Computed values

[HSE06@PBE] Ga5AlN6 [Cm], phosphorus incorporated on the nitrogen sublattice (P(N)) (site 3 of 6), 1 in 18: calculated largest eigenvalue gap in the neighborhood of the Fermi level = 2.884 eV, calculated HOMO-LUMO gap = 2.884 eV
[GGA-PBEsol] (100) Hf2Mo2CN surface [Cmmm], 10.4 Å film: electronic DOS in a window of about ±0.2 eV centered on the Fermi energy = 0.818 states/eV per atom